When KH4WNS4 (space group I-4) is calculated with rVV10, the lowest zone-center optical phonon frequency (negative if imaginary) is 42.63 cm⁻¹.
When CoNiCd2 (space group P4/mmm) is calculated with PBEsol, the lowest zone-center optical phonon frequency (negative if imaginary) is 56.21 cm⁻¹.
As measured, unstrained Ga2O3 (β, C2/m) has a thermal conductivity of 21 W/(m K). We ran PBEsol on β-Ga2O3 (space group C2/m) (ε_[100] = -0.8%, uniaxial) and found that its lowest zone-center optical phonon frequency (negative if imaginary) is 105.6 cm⁻¹, its isotropic average of the lattice thermal conductivity tensor at 300 K is 16.11 W/mK and its directionally averaged lattice thermal conductivity at 300 K without isotope scattering is 16.26 W/mK.
We ran r2SCAN on Mg2CdZnTe4 (space group P-42m) and found that its lowest zone-center optical phonon frequency (negative if imaginary) is 44.35 cm⁻¹, its relative permittivity εr (electronic contribution, averaged over directions) is 6.171, its directionally averaged long-wavelength refractive index is 2.484 and its double refraction (ne − no) is -0.029.
We ran HSEsol on Heusler Co2FeSi and found that its lowest zone-center optical phonon frequency (negative if imaginary) is 264.9 cm⁻¹.
When Cu3Ir4Si2 (space group P-3m1) is calculated with MACE-MPA-0 (machine-learned potential), the lowest zone-center optical phonon frequency (negative if imaginary) is 82.89 cm⁻¹.
When MgZn5S2Se4 (space group Cm) is calculated with MACE-MPA-0 (machine-learned potential), the lowest zone-center optical phonon frequency (negative if imaginary) is 48.95 cm⁻¹.
We ran r2SCAN on Mg2NbPd3 (space group P4/mmm) and found that its lowest zone-center optical phonon frequency (negative if imaginary) is 83.93 cm⁻¹.
We ran PBEsol on Mg2CdO3 (space group Cmcm) and found that its lowest zone-center optical phonon frequency (negative if imaginary) is 103.7 cm⁻¹, its isotropic average of the lattice thermal conductivity tensor at 300 K is 6.025 W/mK and its directionally averaged lattice thermal conductivity at 300 K without isotope scattering is 6.076 W/mK.
When CaZnSn (space group F-43m) is calculated with PET-MAD-S 1.6 (machine-learned potential), the lowest zone-center optical phonon frequency (negative if imaginary) is 144.8 cm⁻¹.
We ran r2SCAN on Ca3MgO4 (space group Cmmm) (-0.8% uniaxial strain along [001]) and found that its lowest zone-center optical phonon frequency (negative if imaginary) is 146.4 cm⁻¹, its relative permittivity εr (electronic contribution, averaged over directions) is 3.479 and its directionally averaged long-wavelength refractive index is 1.865.
We ran r2SCAN on Mn2Fe2HfZrSi4 (space group C222) (strained +5.4% in shear between [010] and [001]) and found that its lowest zone-center optical phonon frequency (negative if imaginary) is 105.2 cm⁻¹.
When Hf3Si4C7 (space group R3m) is calculated with HSE06, the lowest zone-center optical phonon frequency (negative if imaginary) is -27.24 cm⁻¹.
When Mg2PbSiAs4 (space group I-4) is calculated with CAM-B3LYP, the lowest zone-center optical phonon frequency (negative if imaginary) is 76.77 cm⁻¹.
When Al5P4Sb (space group Cm) (on the lattice of Ga5P4Sb) is calculated with HSE06, the lowest zone-center optical phonon frequency (negative if imaginary) is 77.16 cm⁻¹.
We ran HSE06 on NiB4 (space group R-3m) (ε_biax = -1% in the (0001) plane) and found that its lowest zone-center optical phonon frequency (negative if imaginary) is 290.2 cm⁻¹.
When NaAl2BiO6 (space group R3) is calculated with r²SCAN+D3(BJ)-ATM, the lowest zone-center optical phonon frequency (negative if imaginary) is 176.3 cm⁻¹.
When Mg3V2O8 (space group Cmce) (ε_biax = +0.5% in the (100) plane) is calculated with r2SCAN, the lowest zone-center optical phonon frequency (negative if imaginary) is 144.5 cm⁻¹, the relative permittivity εr (electronic contribution, averaged over directions) is 3.552 and the directionally averaged long-wavelength refractive index is 1.885.
When Rb3ClBr2 (space group P-3m1) is calculated with MACE-MPA-0 (machine-learned potential), the lowest zone-center optical phonon frequency (negative if imaginary) is 43.05 cm⁻¹.
We ran PBEsol on Mg2HfZr3In6 (space group I4mm) (under an applied pressure of 1.5 GPa) and found that its lowest zone-center optical phonon frequency (negative if imaginary) is 49.48 cm⁻¹.
When BaMgTe2 (space group R-3m) is calculated with PET-OMAD-S (machine-learned potential), the lowest zone-center optical phonon frequency (negative if imaginary) is 82.94 cm⁻¹, the isotropic average of the lattice thermal conductivity tensor at 300 K is 1.636 W/mK, the phonon thermal conductivity perpendicular to the c-axis at 300 K is 1.331 W/mK, the lattice thermal conductivity parallel to c (300 K) is 2.245 W/mK and the directionally averaged lattice thermal conductivity at 300 K without isotope scattering is 1.650 W/mK.
When Mg2Si2PSbAs2 (space group C2) (ε_biax = -1.5% in the (001) plane) is calculated with PBEsol, the lowest zone-center optical phonon frequency (negative if imaginary) is 61.52 cm⁻¹.
When α-WO3 (space group P4/nmm) (strained +3% in shear between [001] and [110]) is calculated with HSE06, the lowest zone-center optical phonon frequency (negative if imaginary) is -189.4 cm⁻¹.
We ran PBEsol on CrB-type NiB and found that its lowest zone-center optical phonon frequency (negative if imaginary) is 207.8 cm⁻¹.